Simulation summary

Within PBEsol, the (100) surface plane of NiPdSi₂ (nickel palladium silicide) [Pmn2₁] (10.2 Å film) is found to have a calculated E_gap of 0.00 eV.
Within PBE, a neutral vacancy on the Ti sublattice (6-fold site) in Ti₃W₃Al₂C₄ (titanium tungsten aluminum carbide) [P3̄m1] (48-atom cell) is found to have a DOS near EF (about ±0.4 eV) of 0.401 states/eV per atom.